Simulation summary

IrCo2Ga3 [P4/mmm], at 9 GPa; PBEsol; net moment: 0.08 μB/atom
CoPt2Ni [Pmmm]; PBEsol; net moment: 0.84 μB/atom
Mn3Co2Ni [Cmmm]; PBEsol; net moment: 2.13 μB/atom
cubic perovskite PbVO3; PBEsol; net moment: 0.07 μB/atom
Sr2RuSnO6 [I4/m], +1% uniaxial strain along [001]; r2SCAN; net moment: 0.20 μB/atom
Fe2CoNi [P4/mmm], +1% uniaxial strain along [001]; PBEsol; net moment: 1.94 μB/atom
Co3Pd3In2Sn2 [Pmm2]; revPBE; net moment: 0.28 μB/atom
Fe5Co2Pd2Ni [Amm2]; PBEsol; net moment: 1.85 μB/atom